DFT results

Formula, Symmetry, System, Functional, Remark, Formation energy [eV]
In₅P₄As, Cm, "neutral In vacancy defect (site 4 of 5), 30-atom supercell, referenced to the pure elements", SevenNet-l3i5+D3(BJ) (machine-learned potential), -, 2.92
Pb5S3Se2, C2/m, "neutral Se vacancy, 30-atom cell, from the pure elements", PBEsol, -, 2.14
BiSb₃Se₃Te₃, -, "neutral Se antisite on the Sb site (next to 3 Se) in a sheet, 20-atom supercell, referenced to the pure elements", PBE, doubtful: it includes the strain energy of another functional's geometry, 1.16
Y2TaNbO8, P2, "neutral O vacancy (site 2 of 4), 24-atom cell, from the pure elements", PBE, -, 6.29
Cd4S3Se, Pmm2, "neutral Se vacancy, 32-atom cell, from the pure elements", LDA, doubtful: it includes the strain energy of another functional's geometry, 2.98
CaCuO₂, P4/mmm, "neutral Ca antisite on the Cu site, 32-atom supercell, referenced to the pure elements", AM05, doubtful: it includes the strain energy of another functional's geometry, -3.33
Ba₂CuHgS₄, P4/mmm, "neutral Hg antisite on the S site (5-fold site), 32-atom supercell, referenced to the pure elements", PBE, doubtful: it includes the strain energy of another functional's geometry, 1.68
PtPdGeSi, Pmc2₁, "neutral Pd vacancy defect, 32-atom supercell, referenced to the pure elements", PBEsol, -, 1.69